According to HISS, interstitial Al in α-Al2O3 (R-3c) (net spin 0 μB at charge +3 and 1 μB at charge +2) (remark: one charge is never the lowest (negative U); from an extrapolated curve; such barriers missed their lab check, and real ones can be far lower) has a classical capture barrier from the configuration-coordinate curves (electron capture at charge +3) of 0.22 eV, a Marcus capture barrier (electron capture at charge +3) of 0.19 eV and a Marcus capture barrier (hole capture at charge +2) of 1.41 eV.
At the DFT (r2SCAN) level, a hydrogen interstitial defect adjacent to an oxygen vacancy in ordered Hf₀.₅Zr₀.₅O₂ (Pc) (O site, 2 Hf + 1 Zr neighbours at a mean 2.11 Å, net moment 1 μB at charge +2 and 0 μB at charge +1, metastable form at charge +1) (remark: one charge is never the lowest (negative U); the pair isn't bound at some charges; such barriers missed their lab check, and real ones can be far lower) shows a classical capture barrier from the configuration-coordinate curves (electron capture at charge +2) of 0.06 eV and a Marcus capture barrier (electron capture at charge +2) of 0.03 eV.
According to DD-r2SCAN, Be on Ga's site next to a vacancy of As in zinc-blende GaAs (F-43m) (net spin 1 μB at charge +1 and 0 μB at charge 0, in a metastable form at charge +1 and 0) (remark: one charge is never the lowest (negative U); one vibration describes it poorly; such barriers missed their lab check, and real ones can be far lower) has a classical capture barrier from the configuration-coordinate curves (hole capture at charge 0) of 0.16 eV.
At the HISS level, a zirconium interstitial in monoclinic zirconia (P2₁/c) (total magnetic moment 0 μB for q = 0 and 1 μB for q = -1, metastable configuration at q = 0) (remark: a lower electronic state was found; one vibration describes it poorly; from an extrapolated curve; such barriers missed their lab check, and real ones can be far lower) shows a classical capture barrier from the configuration-coordinate curves (electron capture at charge 0) of 0.05 eV and a Marcus capture barrier (electron capture at charge 0) of 0.01 eV.